GaIn2P3 (No. 156), (0001) biaxial strain, ε_∥ = -2.25%, ε_⊥ = 0 / QSGW / calculated electronic band gap 1.92 eV
chalcopyrite ZnGeAs2 (I-42d) / HSE06 / calculated electronic band gap 0.97 eV; vs experiment: band gap 1.15 eV (chalcopyrite, 300 K)
HfBiFeCaO6 (No. 146) / RS-DDH (remark: not the ground state) / calculated electronic band gap 2.86 eV
rhombohedral Sb2Te3, under +2.4% shear between [1-100] and [11-20] / HSE06+D3(BJ) (remark: doubtful: the gap is so narrow that the bands may be crossed or inverted) / calculated electronic band gap 0.03 eV; vs experiment: unstrained Sb2Te3 (R-3m): band gap 0.3 eV (300 K)
Sr2SBr2 (No. 166) / HSE06+D3 / calculated electronic band gap 4.69 eV
Sn2Cu2PdAg3 (No. 38) / HSE06 / calculated electronic band gap 0.00 eV
Cu2SbAsS8 (No. 5), at the lattice parameters of Cu2SbPS8 / HSE06+D3(BJ) / calculated electronic band gap 1.60 eV
C3Si5 (No. 160) / HSE06 / calculated electronic band gap 0.00 eV
Al2In3P3As2 (No. 160), pressurized to 3 GPa / MS0 / calculated electronic band gap 1.30 eV
tellurobismuthite (Bi2Te3), pressurized to 3 GPa / M06-2X / calculated electronic band gap 3.05 eV; vs experiment: Bi2Te3 (R-3m) at ambient pressure: band gap 0.14 eV (300 K, optical absorption)
TiBaP2 (No. 166) / LDA / calculated electronic band gap 0.00 eV
In2MgTe4 (No. 121) / r2SCAN+D3(BJ) / calculated electronic band gap 1.18 eV
Ni2CaP4 (No. 139) / HSE06 / calculated electronic band gap 0.00 eV
IrRu2Sc3 (No. 123) / r2SCAN / calculated electronic band gap 0.00 eV
Ga6P3As2Sb (No. 156) / HLE17 / calculated electronic band gap 0.00 eV
SrSb2SnO6 (No. 146), +4.5% [0001] uniaxial strain / HSE06 / calculated electronic band gap 4.37 eV